DFT results

1. bilayer of GaSe-type In2SSe (S-In-In-Se from the bottom) sliding from AbbA BaaB to AbbA CbbC stacking, sites lettered from the bottom, anions in capitals: LDA (remark: not checked against measurements; the LDA lacks long-range dispersion) interlayer binding energy (in AbbA CbbC stacking) 9.95 meV/Å²
2. a 4-layer stack of BN in Ab Bc Ab Bc stacking, sites lettered from the bottom, anions in capitals: rev-vdW-DF2 (remark: not checked against measurements; this method probably binds layers somewhat too strongly) interlayer binding energy (per interface) 21.15 meV/Å²
3. parallel InTe bilayer (GaSe prototype) translating from AbbA BccB to AbbA CaaC stacking, sites lettered from the bottom, anions in capitals: rev-vdW-DF2 (remark: not checked against measurements; sensitive to the choice of valence shells) interlayer binding energy 15.55 meV/Å², sliding barrier 25.04 meV per unit cell, sliding barrier per area 1.547 meV/Å², peak interlayer shear stress 313 MPa
4. a 5-layer stack of MoSe2 in AbA BcB AbA CaC AbA stacking, sites lettered from the bottom, anions in capitals: optB86b-vdW (remark: not checked against measurements; sensitive to the choice of valence shells) interlayer binding energy (per interface) 24.97 meV/Å²
5. 4-layer MoS₂ with AbA BcB CbC AcA stacking, sites lettered from the bottom, anions in capitals: rev-vdW-DF2 (remark: not checked against measurements; this method probably binds layers somewhat too strongly) interlayer binding energy (per interface) 22.70 meV/Å²
6. antiparallel bilayer of Bi2Te3 sliding from AbCaB CbAcB to AbCaB AcBaC stacking, sites lettered from the bottom, anions in capitals: optB86b-vdW (remark: not checked against measurements; sensitive to the choice of valence shells) interlayer binding energy 22.97 meV/Å², sliding barrier 36.09 meV per unit cell, sliding barrier per area 2.185 meV/Å², peak interlayer shear stress 442 MPa
7. AbA BaB AbA configuration of a MoS₂/WS₂/MoS₂ heterostack (bottom → top), sites lettered from the bottom, anions in capitals, strained to a common lattice: rev-vdW-DF2 (remark: not checked against measurements; this method probably binds layers somewhat too strongly) interlayer binding energy (per interface) 22.70 meV/Å²
8. parallel-stacked bilayer WS₂ along the AbA BcB → AbA CaC sliding path, sites lettered from the bottom, anions in capitals: rev-vdW-DF2 (remark: not checked against measurements; this method probably binds layers somewhat too strongly) interlayer binding energy 22.25 meV/Å², sliding barrier 15.34 meV per unit cell, sliding barrier per area 1.762 meV/Å²
9. Te/Te-interfaced GaSe-type In₂SeTe bilayer, atomic planes Se-In-In-Te-Te-In-In-Se from the bottom, sliding AbbA BccB to AbbA CaaC, sites lettered from the bottom, anions in capitals: optB86b-vdW (remark: not checked against measurements; sensitive to the choice of valence shells) interlayer binding energy 18.90 meV/Å², sliding barrier 22.32 meV per unit cell, sliding barrier per area 1.483 meV/Å², peak interlayer shear stress 312 MPa
10. monolayer SnSe2 on a polar monolayer of α-In2Se3-type Al2Se3, 1×1 on 1×1 cells, the polar layer strained to fit, the polar layer's dipole towards SnSe2, which lies on its fourfold side: rev-vdW-DF2 (remark: not checked against measurements; rough, as the gap is nearly or fully closed; sensitive to the choice of valence shells) interlayer binding energy 17.22 meV/Å², interlayer spacing between the facing atomic planes 3.110 Å